rVV10 gives AcF2I (P-3m1) (-0.8% uniaxial strain along [1-100]) an energy relative to the unstrained cell of 0.409 meV/atom and a uniaxial stress, positive in tension of -0.674 GPa.
r²SCAN gives triclinic SrZrPbO5 (P-1, triclinic) a volume of 15 Å³/atom.
MGGAC predicts that SnZnS2 (R3m) has a hole mass (harmonic mean over directions) of 0.594 m_e.
r2SCAN+D3(BJ) gives triclinic Pd2SiGeS8 (P-1, triclinic) (remark: doubtful) a mean electron mass of 0.56 m_e.
HSE06 gives monoclinic GaAl3N3P (Cm, monoclinic) (+3% isotropic strain within the (010) plane) a density of states within about 0.2 eV of the Fermi level of 0.037 states/eV per atom, an energy relative to the unstrained cell of 21.69 meV/atom and a mean in-plane stress, positive in tension of 8.682 GPa.
r²SCAN gives MgZn5O6 (P-3m1) (+1% uniaxial strain along [0001]) an energy relative to the unstrained cell of 0.792 meV/atom and a uniaxial stress, positive in tension of 2.646 GPa.
r2SCAN+rVV10 predicts that base-centered orthorhombic (BCO) NiTi (-1.5% isotropic strain within the (001) plane) has a density of states within about 0.2 eV of the Fermi level of 0.491 states/eV per atom, a mean Fermi velocity of 2.528 10⁵ m/s, an energy relative to the unstrained cell of 3.716 meV/atom and a mean in-plane stress, positive in tension of -3.250 GPa.
HSE06 gives monoclinic LiO8 (C2, monoclinic) a calculated band gap of 0.0 eV.
r²SCAN predicts that orthorhombic ordered Ta0.5Nb1.5Ni (Amm2, orthorhombic) (-2.4% isotropic strain within the (100) plane) has a volume of 15 Å³/atom.
SevenNet-0 (machine-learned potential) gives L12 Ni3Fe (Pm-3m) (-2% uniaxial strain along [110]) a lowest optical phonon at the zone centre (negative if imaginary) of 189.2 cm⁻¹.
PBEsol predicts that Th3P4-type titanium(IV) nitride has an energy of formation of -1.4 eV/atom.
PBEsol gives cubic ScZrGe4 (F-43m, cubic) (remark: doubtful: the cell is unstable against strain in DFT) an elastic constant C11 of 28.17 GPa, an elastic constant C12 of 114.0 GPa and an elastic constant C44 of -11.84 GPa.
MACE-MPA-0 (machine-learned potential) gives PbHg4Se5 (Imm2) a volume of 33 Å³/atom.
r²SCAN gives titanite-type CaSi2O5 a static permittivity of 10.
r2SCAN+D4 gives monoclinic Be2Si2PBi3 (C2, monoclinic) a mean electron mass of 0.33 m_e.
PBEsol gives Zr2AuZn (Pmm2) a density of states within about 0.2 eV of the Fermi level of 0.922 states/eV per atom, a mean Fermi velocity of 2.981 10⁵ m/s, a shear modulus (Hill average) of 28.66 GPa, a Young's modulus (Hill average) of 79.77 GPa, a Drude plasma energy (mean over directions) of 3.971 eV and a resistivity times mean free path, ρλ (mean over directions) of 13.38 10⁻¹⁶ Ω m².